First-principles data

r2SCAN predicts that a (103)-oriented surface of O$_4$PdZn$_2$ (space group P4$_1$22) (remark: may be polar) has a surface energy σ of 1.58 J m⁻².